DFT results

compound  system  method  remark  formation energy relative to 0.75 perovskite SrTiO$_{3}$ + 0.25 perovskite BiScO$_{3}$ [meV per formula unit]
SrTiO$_{3}$-based perovskite alloy with 2 Bi on the Sr sublattice and 2 Sc on the Ti sublattice per 8 formula units  single quasi-random supercell, zero stress  HSE06 on r2SCAN+rVV10 geometries  not checked against measurements  84.8